DFT results

formula & system & method & remark & result \\
\hline
clean Ge(100)-p(2×2) with buckled dimers & reaction Sn(NMe2)4 → Sn(NMe2)3* + NMe2* (dissociative adsorption), surface cell area 1.28 nm² & HSE06-D3(BJ)//r²SCAN+rVV10 & not checked against measurements & overall reaction energy, from the separated reactants to the product -3.92 eV; energy of reaction from isolated reactants to product, at the best site identified -4.27 eV \\
reaction CH3C(O)2CHC(O)O* + O* → CH3C(O)2CC(O)O* + OH* on the Rh(100) surface & - & rev-vdW-DF2 & not checked against measurements & reaction energy with each species adsorbed separately 0.09 eV \\
a-ZnSnO3 & reaction Zn-O + NH3 → Zn-NH2 + H-O of one molecule with one Zn-O bond, one representative site: d(Zn–O) = 1.91 Å, attacked Zn neighbors 4 O, leaving O neighbors 2 Zn + 1 Sn, ∠Zn–O–X = 103°, 117° from this bond & r²SCAN+rVV10 & this method missed its lab check on reaction energies; a learned potential made the glass; other bonds change too; the search is unsure in glasses with a metal; includes a lasting rearrangement of the glass & E(product) − E(empty glass) − E(free molecule) 1.03 eV \\
CH3CH2CH2CH2(ads) → CH3CH2CH2CH(ads) + H(ads) on TiSi(210) (Si termination, b < c < a setting) & - & rev-vdW-DF2 & not checked against measurements & reaction energy with each species adsorbed separately -0.25 eV \\